Simulation summary

When monoclinic Ag4La3Sn2 in #12 is calculated with r2SCAN meta-GGA, the interband part of Im ε(ω) at a photon energy of 3 eV is 8.1 and the interband part of Im ε(ω) at a photon energy of 5 eV is 7.7.

When orthorhombic ScZr5 in #65 is calculated with r2SCAN meta-GGA, the mean atomic volume is 23.4 Å³/atom.